Computed values

orthorhombic MnHfSi (space group #62) by DFT-r2SCAN => ΔH_f -0.7 eV per atom
RbLiPtTe2 (space group P21/m) by DFT-HSE06 => theoretical E_g 1.4 eV
rhombohedral Fe3ZnO6 (space group #146) by DFT-r2SCAN => cell volume per atom 10 Å^3/atom
orthorhombic Ti3O4 (space group #63) by the learned potential PET-MAD, at its own relaxed structure and not DFT's => equilibrium volume predicted by a machine-learned interatomic potential 9.78 Å^3/atom, formation energy ΔE_f with structures relaxed and evaluated by a machine-learned interatomic potential -3.017 eV per atom, energy relative to competing phases from a machine-learning potential at its own optimized geometries 75 meV/atom